Calculated properties

When the gas-phase ion-pair dissociation e⁻ + SiF$_{3}$(NCO) → SiF$_{2}$(NCO)⁺ + F⁻ + e⁻ is calculated with ωB97M-V//ωB97X-D3(BJ) (remark: not checked against measurements), the thermochemical onset at 0 K is 11.83 eV.
We ran optB88-vdW//rev-vdW-DF2 on the reaction W(N(CH3)2)* → W(CH3NCH2)* + H* on W(110) (remark: this method puts whole depositions too far uphill) and found that its reaction energy relative to isolated adsorbed species, without coadsorbate interactions is -0.58 eV.
When O-site vacancy in 1:5 In:Ga amorphous oxide (cation atomic ratio) is calculated with HSE06 + transition-state theory with r2SCAN prefactors (remark: a learned potential made the glass; not checked against measurements), the σ$_{Ea}$ of the defect diffusion coefficient over samples, charge +2, 100 to 400 °C is 0.26 eV.
We ran RPBE//r2SCAN+rVV10 on the removal of one surface atom as SiCl3(g) on Si$_{0.5}$Ge$_{0.5}$(100)-(2×1), one H per dimer atom, with 4.9 HCl nm⁻² adsorbed (1.23 nm² cell) (remark: not checked against measurements; a rebuilt layer, which a real surface needn't reach; an upper bound; one random arrangement of the alloy) and found that its minimum removal energy over the sites sampled, any ligands coming from the surface is 1.94 eV.